DFT results

Sc6RuSn2 [P-62m] | r2SCAN | plasma energy 1.74 eV | RMS Fermi velocity 2.50 ×10⁵ m/s | interconnect figure of merit ρλ 44.8 ×10⁻¹⁶ Ω m² | lowest Drude plasma frequency 1.26 eV | maximum Drude plasma frequency 2.42 eV | product of resistivity and electron mean free path along the most favourable axis 24.1 ×10⁻¹⁶ Ω m²
Ca2Rh4GeP3 [P-4m2] | r2SCAN | interband ε2 at 0.5 eV 62 | interband ε2 at 0.75 eV 52 | interband ε2 at 1 eV 40 | interband ε2 at 1.25 eV 30 | interband ε2 at 1.5 eV 23 | interband ε2 at 2 eV 13
YMo6Te8 [R-3] | r2SCAN+rVV10 | interband ε2 at 3 eV 18 | interband ε2 at 5 eV 9.7
YVSi [P4/nmm] | r2SCAN | Fermi-level DOS projected onto Y 4d orbitals (per eV per Y atom) 0.38 | Fermi-level DOS projected onto V 3d orbitals (per eV per V atom) 0.74 | Fermi-level DOS projected onto Si 3p orbitals (per eV per Si atom) 0.058
SrWF5 [C2/c] | r2SCAN+U | average spin moment per W atom including induced moments 3 μB
Zr2Mn2Sn [Cmmm] | r2SCAN | total magnetic moment per atom 0.00 μB per atom
CaIrSn [Pnma] | r2SCAN | reflectance at 450 nm 42 % | reflectance at 550 nm 58 % | reflectance at 633 nm 60 % | reflectance at 650 nm 59 %
Mn2Co2RhIrAl2 [P-4m2] | r2SCAN + spin-orbit coupling | MCA constant -2.67 MJ/m³ | magnetocrystalline anisotropy (MCA) -0.42 meV per magnetic atom | spin part of the magnetisation 0.97 T
Y3BiS2 [P-3m1] | r2SCAN | yttrium 4d occupation number per atom 2.1 | bismuth 6s occupation number per atom 1.6 | occupied Bi 6s band center relative to the Fermi level -11.30 eV | bismuth 6p occupation number per atom 3.8 | occupied Bi 6p band center relative to the Fermi level -2.71 eV | sulfur 3p occupation number per atom 4.7
Ca2InSn2 [P4/mbm] | r2SCAN | average interband ε₂ between 800 and 2500 nm 32
CsInO2 [Pna21] | r2SCAN + spin-orbit coupling | spin splitting of the valence band 7 meV | spin-orbit-induced spin splitting in the conduction band 0.00 meV
RbTlSiS3 [C2/m] | r2SCAN+rVV10 | electron effective mass m* 1.10 mₑ
C8H7IO2Ru [P-1] | r2SCAN+rVV10 | electron DOS effective mass 4.6 mₑ | NC (300 K) 2.5e+20 cm^-3 | energy difference between the first and second conduction bands 0.01 eV | valence-band hole effective mass 23 mₑ | mdh* 14 mₑ | NV (300 K) 1.4e+21 cm^-3
SrAu5Ga2 [Immm] | r2SCAN | volume-specific absorption cross-section σ_abs/V of a small sphere in H₂O (400–700 nm) 24 μm²/μm³ | volume-specific absorption cross-section σ_abs/V of a small sphere in H₂O (700–1350 nm) 3.7 μm²/μm³
Sc4Zr2Ga3N3 [C2/c] | r2SCAN | scandium 3d occupation number per atom 1.7 | occupied Sc 3d band center relative to the Fermi level -2.32 eV | zirconium 4d occupation number per atom 2.7 | occupied Zr 4d band center relative to the Fermi level -2.59 eV | gallium 4s occupation number per atom 1.3 | occupied Ga 4s band center relative to the Fermi level -5.69 eV
AgNpTiO6 [P-31c] | r2SCAN | average QTAIM atomic volume of Ag 17.6 Å^3 | average QTAIM atomic volume of Np 13.6 Å^3 | average QTAIM atomic volume of Ti 7.0 Å^3 | average QTAIM atomic volume of O 13.7 Å^3